Compound  Space group  System  Functional  Result
PtCu3Al3  R3m  -  OFR2  DOS near EF (about ±0.2 eV) 0.362 states/eV per atom
Sn5MnV2Si  C2  -  r2SCAN meta-GGA  DOS near EF (about ±0.2 eV) 0.540 states/eV per atom; degree of spin polarisation around EF 1.62 %; largest single-site spin moment (m_max) 3.638 μB
HfV3CN3  P4/mmm  -  PBEsol+SOC  DOS near EF (about ±0.2 eV) 0.771 states/eV per atom; largest single-site spin moment (m_max) 0.001 μB
Fe3RhTa4  P4/mmm  [100]–[001] shear strain: +1.5%  HSE06 hybrid DFT  DOS near EF (about ±0.2 eV) 0.627 states/eV per atom; degree of spin polarisation around EF 37.55 %; largest single-site spin moment (m_max) 2.694 μB
VMoP2  P63/mmc  on the lattice of MnMoP2  AM05+SOC  DOS near EF (about ±0.2 eV) 0.598 states/eV per atom
Cr2Y2C3  C2/m  -  revTPSS  DOS near EF (about ±0.2 eV) 0.664 states/eV per atom
LaNiO3  Imma  -  r2SCAN meta-GGA  DOS near EF (about ±0.2 eV) 0.291 states/eV per atom; total-energy difference E − E_R-3c 0.050 meV atom⁻¹
PtCoTi2Si2  R3m  in the Ti2CoNiSi2 lattice  DFT (PBEsol)  DOS near EF (about ±0.2 eV) 0.554 states/eV per atom; VRH shear modulus G 47.48 GPa; Hill-averaged Young's modulus 133.3 GPa; single-crystal elastic constant C11 290.5 GPa; single-crystal elastic constant C12 189.4 GPa; single-crystal elastic constant C13 199.9 GPa
RhNi5MnTa  Pmmm  [010] axis strained by +1.6%, remaining dimensions unchanged  DFT (PBEsol)  DOS near EF (about ±0.2 eV) 0.774 states/eV per atom; degree of spin polarisation around EF 6.54 %; largest single-site spin moment (m_max) 3.342 μB; strain energy 3.467 meV atom⁻¹; σ_uniaxial (tensile > 0) 5.807 GPa
MgIrSrBa  R3m  +2.4% biaxial strain parallel to (0001)  r2SCAN meta-GGA  DOS near EF (about ±0.2 eV) 0.739 states/eV per atom; mean magnitude of the group velocity on the Fermi surface 3.641 10⁵ m/s; strain energy 9.923 meV atom⁻¹; mean in-plane normal stress in the tension-positive convention 1.738 GPa
Ni3Mo  P63/mmc  -  DFT (PBEsol)  DOS near EF (about ±0.2 eV) 1.036 states/eV per atom; VRH shear modulus G 102.6 GPa; Hill-averaged Young's modulus 271.4 GPa; total-energy difference E − E_Pmmn 61.36 meV atom⁻¹; Poisson's ratio (Voigt–Reuss–Hill average) 0.323; vL (polycrystal) 6.308 km s⁻¹
Ir3Ca2As4  P4mm  -  LAK  DOS near EF (about ±0.2 eV) 0.334 states/eV per atom
Pt5CuP  P4/mmm  on the lattice of Pt5AgP  DFT (PBEsol)  DOS near EF (about ±0.2 eV) 0.817 states/eV per atom; VRH shear modulus G 63.10 GPa; Hill-averaged Young's modulus 171.1 GPa; single-crystal elastic constant C11 267.8 GPa; single-crystal elastic constant C12 188.5 GPa; single-crystal elastic constant C13 150.5 GPa
V4N  Pm-3m  -0.5% biaxial strain parallel to (110)  r2SCAN+rVV10  DOS near EF (about ±0.2 eV) 1.120 states/eV per atom; strain energy -0.465 meV atom⁻¹; mean in-plane normal stress in the tension-positive convention 0.999 GPa
Pd5Mg  R32  -  DFT (PBEsol)  DOS near EF (about ±0.2 eV) 1.422 states/eV per atom
NpAsTe  P4/nmm  -  DFT (PBEsol)  DOS near EF (about ±0.2 eV) 2.624 states/eV per atom; degree of spin polarisation around EF 92.37 %; largest single-site spin moment (m_max) 3.402 μB